First-principles data

MgO (Fm-3m), Ga on Mg's site next to interstitial H, charge +1, spin 1/2, about C4v symmetry, nucleus: Mg with 6 O at 1.93 to 2.12 Å, 2.97 Å from the atom with the most spin by DD-PBE0 on HSE06 geometries (remark: this charge is never the stable one) -> CQ(²⁵Mg) -6.80 MHz, spin density integrated over the atom's Voronoi cell 0.013 electrons